DFT results

PBEsol predicts that Pt7Cu (space group Fm-3m) (r2SCAN structure) has a ballistic conductance per unit area across the (001) plane of 1.53 ×10¹⁵ S/m², a ballistic conductance per unit area across the (110) plane of 1.52 ×10¹⁵ S/m² and a ballistic conductance per unit area across the (111) plane of 1.43 ×10¹⁵ S/m².
PBEsol predicts that HfSb (space group Cmcm) (crystal structure from r²SCAN, cell edges a, b, c in order of increasing length) has a ballistic conductance per unit area across the (111) plane of 0.273 ×10¹⁵ S/m².
LAK predicts that Zr2Al (space group I4/mcm) (at the r2SCAN equilibrium geometry) has a ballistic conductance per unit area across the (001) plane of 0.607 ×10¹⁵ S/m², a ballistic conductance per unit area across the (100) plane of 0.467 ×10¹⁵ S/m², a ballistic conductance per unit area across the (110) plane of 0.468 ×10¹⁵ S/m², a ballistic conductance per unit area across the (101) plane of 0.619 ×10¹⁵ S/m² and a ballistic conductance per unit area across the (111) plane of 0.587 ×10¹⁵ S/m².
LAK gives zirconium diphosphide (space group Pnma) (geometry optimized at the r²SCAN level, axis convention b < a < c) a ballistic conductance per unit area across the (111) plane of 0.153 ×10¹⁵ S/m².
HSE06 predicts that TaNiGe (space group Pnma) (geometry optimized at the r²SCAN level, axis convention b < a < c) has a ballistic conductance per unit area across the (001) plane of 0.307 ×10¹⁵ S/m², a ballistic conductance per unit area across the (100) plane of 0.468 ×10¹⁵ S/m², a ballistic conductance per unit area across the (010) plane of 0.358 ×10¹⁵ S/m², a ballistic conductance per unit area across the (110) plane of 0.360 ×10¹⁵ S/m², a ballistic conductance per unit area across the (101) plane of 0.414 ×10¹⁵ S/m² and a ballistic conductance per unit area across the (011) plane of 0.347 ×10¹⁵ S/m².
PBEsol predicts that SrAg2Si2 (space group I4/mmm) (remark: not checked against measurements) has a ballistic conductance per unit area across the (001) plane of 0.547 ×10¹⁵ S/m², a ballistic conductance per unit area across the (100) plane of 0.465 ×10¹⁵ S/m², a ballistic conductance per unit area across the (110) plane of 0.464 ×10¹⁵ S/m², a ballistic conductance per unit area across the (101) plane of 0.480 ×10¹⁵ S/m², a ballistic conductance per unit area across the (111) plane of 0.468 ×10¹⁵ S/m² and a mean ballistic G/A, averaged over all planes of 0.496 ×10¹⁵ S/m².
r2SCAN+SOC gives TaBe3 (space group R-3m) (at the r2SCAN equilibrium geometry) a ballistic conductance per unit area across the (0001) plane of 0.361 ×10¹⁵ S/m², a ballistic conductance per unit area across the (10-10) plane of 0.416 ×10¹⁵ S/m², a ballistic conductance per unit area across the (11-20) plane of 0.411 ×10¹⁵ S/m² and a ballistic conductance per unit area across the (10-11) plane of 0.414 ×10¹⁵ S/m².
LAK predicts that MgIn3 (space group Pm-3m) (at the r2SCAN equilibrium geometry) has a ballistic conductance per unit area across the (001) plane of 0.791 ×10¹⁵ S/m², a ballistic conductance per unit area across the (110) plane of 0.801 ×10¹⁵ S/m² and a ballistic conductance per unit area across the (111) plane of 0.779 ×10¹⁵ S/m².
PBEsol predicts that D022 vanadium trialuminide (D0_22 structure) (remark: not checked against measurements) has a ballistic conductance per unit area across the (001) plane of 0.123 ×10¹⁵ S/m², a ballistic conductance per unit area across the (100) plane of 0.0968 ×10¹⁵ S/m², a ballistic conductance per unit area across the (110) plane of 0.0935 ×10¹⁵ S/m², a ballistic conductance per unit area across the (101) plane of 0.106 ×10¹⁵ S/m², a ballistic conductance per unit area across the (111) plane of 0.0998 ×10¹⁵ S/m² and a mean ballistic G/A, averaged over all planes of 0.109 ×10¹⁵ S/m².
PBEsol gives BaPdGe3 (space group I4mm) (at the r2SCAN equilibrium geometry) a ballistic conductance per unit area across the (001) plane of 0.362 ×10¹⁵ S/m², a ballistic conductance per unit area across the (100) plane of 0.495 ×10¹⁵ S/m², a ballistic conductance per unit area across the (110) plane of 0.496 ×10¹⁵ S/m², a ballistic conductance per unit area across the (101) plane of 0.484 ×10¹⁵ S/m² and a ballistic conductance per unit area across the (111) plane of 0.489 ×10¹⁵ S/m².
LAK predicts that LuRhIn (space group Pnma) (geometry optimized at the r²SCAN level, axis convention b < a < c) has a ballistic conductance per unit area across the (111) plane of 0.501 ×10¹⁵ S/m².
r2SCAN predicts that B2 HfRh (at the r2SCAN equilibrium geometry) (remark: the lattice has imaginary phonons at 295 K in one or more functionals) has a ballistic conductance per unit area across the (001) plane of 1.12 ×10¹⁵ S/m², a ballistic conductance per unit area across the (110) plane of 1.21 ×10¹⁵ S/m² and a ballistic conductance per unit area across the (111) plane of 1.26 ×10¹⁵ S/m².